r2SCAN gives Co3Ni2O8 (space group C2/m) a unit-cell edge length a of 9.060 Å, a b-axis length of 5.561 Å, a c of 4.785 Å, a ρ_calc of 5.851 g/cm^3, a mean nearest-neighbour distance of 1.857 Å and a β angle of the conventional unit cell of 96.29 degrees. MACE-MPA-0 (machine-learned potential) gives LiMgN (space group F-43m) a mean atomic volume of 10.6 A^3/atom. r2SCAN+D3(BJ) predicts that the Te_P defect (6-fold site) in Mo2P3 (space group P-6m2) (1 in 21) has a density of electronic states g(E) within roughly 0.4 eV on either side of the Fermi level of 0.268 states/eV per atom. PBEsol predicts that a (110) slab of AlNbO4 (aluminum niobate) (space group I4_1md) (9.1 Å film) has an E_vac − E_CBM of 5.20 eV.